Simulation summary

formula  space group  case  method  remark  result
a-SiO2 surface at a coverage of 4.1 OH/nm²  -  loss peak (mostly the O-H stretch of OH bonded to Si; the lower in wavenumber of 2 such) in the infrared difference spectrum (after less before, reacting groups only, field normal to the surface, 20 cm-1 line width) of the step O-H* + Si(nPr)(OMe)3 → O-Si(OMe)3* + C3H8, 1.5 nm² surface cell  r2SCAN+rVV10  such values missed their lab check in r2SCAN+rVV10; one small patch, and a learned potential made the glass; the product may have lower forms  vibrational frequency in the harmonic approximation 3833 cm^-1
β-Ga2O3  C2/m  H–Li defect pair (H_i–Li_Ga), charge 0, at a 4-fold site of Ga, C1 symmetry, local vibrational mode: the highest of 2, mainly a stretch of O-H  HSE06 at r2SCAN's lattice  -  vibrational frequency in the harmonic approximation 3744 cm^-1
AlN(10-10) with 1 ML NH2 atop surface Al and 1 ML H atop surface N (one per site)  -  band of the antisymmetric N-H stretch of NH2 bonded to Hf (2 modes per cell) at the reacting site after the step N-H* + N-Hf(NH2)3* → (N)2Hf(NH2)2* + NH3 (earlier: HfCl4 binds at N-H and loses Cl as HCl, then NH3 replaces the grafted group's Cl with NH2, releasing HCl (three times)), 0.9 nm² surface cell  r2SCAN+rVV10  the product may have lower forms  intensity-weighted mean harmonic frequency 3562 cm^-1; anharmonic frequency (Morse estimate) 3403 cm^-1; ω_harm (D in place of H) 2623 cm^-1
4H-SiC  -  P–Cl defect pair (P_Si–Cl_C), 4H polytype, charge +2, Cs symmetry, local vibrational mode: the 2nd highest of 3, mostly of atoms other than the defect's P, in a phonon gap  RPBE at r2SCAN's lattice  its lab check passed, but had no case like this  vibrational frequency in the harmonic approximation 669 cm^-1